Simulation summary

crystal, space group, method, excess of the states just below the Fermi level over those just above [%], density of states on the side that has fewer [per eV per atom]
monoclinic NiSc₃Si₃, "C2/m, no. 12", r²SCAN, 16, 0.38
tetragonal B₂Nb₂Os, "P4/mnc, no. 128", r²SCAN, 0.0, 0.48